Computed values

According to r²SCAN with semicore states, an O atom (bonded to 1 Ga and 2 Zn at 1.82 to 1.91 Å) in low-density a-InGaZnO4 (ρ = 5.53 g/cm³) (defect-free, melt-quenched sample 2) (remark: such values missed their lab check; a learned potential made the glass) has a ¹⁷O quadrupolar coupling constant C_Q of 5.34 MHz.